Formula, Symmetry, System, Functional, Result
tetragonal YCuZnAl2, I4mm, -, HSE06 hybrid DFT, electronic DOS in a window of about ±0.2 eV centered on the Fermi energy 0.322 states/eV per atom; GH 51.56 GPa; E_Hill 129.6 GPa; elastic tensor component C11 165.8 GPa; elastic tensor component C12 29.04 GPa; elastic tensor component C13 69.81 GPa
CuGe2Te3, Imm2, -, HSE06 hybrid DFT, electronic DOS in a window of about ±0.2 eV centered on the Fermi energy 0.262 states/eV per atom
orthorhombic CoMn3B2, Fmm2, on the lattice of PdMn3B2, optB86b-vdW, electronic DOS in a window of about ±0.2 eV centered on the Fermi energy 0.920 states/eV per atom; spin polarization near EF -4.90 %; largest local magnetic moment (spin contribution) 2.602 Bohr magnetons
A15 Nb3Au, -, +1% biaxial strain in the (110) plane, r2SCAN+SOC, electronic DOS in a window of about ±0.2 eV centered on the Fermi energy 1.397 states/eV per atom; strain energy 2.894 meV atom⁻¹; average in-plane stress (σxx + σyy)/2 (tensile > 0) 2.637 GPa
orthorhombic TaTiSi2, Pmn21, on the lattice of ZrTiSi2, LAK, electronic DOS in a window of about ±0.2 eV centered on the Fermi energy 0.519 states/eV per atom
hexagonal Ti6SnTe2, P-62m, -, DFT (PBEsol), electronic DOS in a window of about ±0.2 eV centered on the Fermi energy 1.302 states/eV per atom; spin polarization near EF 9.18 %; largest local magnetic moment (spin contribution) 0.169 Bohr magnetons
orthorhombic YRuIr, Imma, "+3% biaxial strain in the (001) plane, other dimensions held", HSE06 hybrid DFT, electronic DOS in a window of about ±0.2 eV centered on the Fermi energy 0.701 states/eV per atom; strain energy 39.26 meV atom⁻¹; average in-plane stress (σxx + σyy)/2 (tensile > 0) 11.14 GPa
V2MoRu, Fm-3m, -, r2SCAN meta-GGA, electronic DOS in a window of about ±0.2 eV centered on the Fermi energy 0.415 states/eV per atom; Drude plasma energy ħω_p averaged over directions 4.030 eV; ⟨ρλ⟩ (orientational average) 15.88 10⁻¹⁶ Ω m²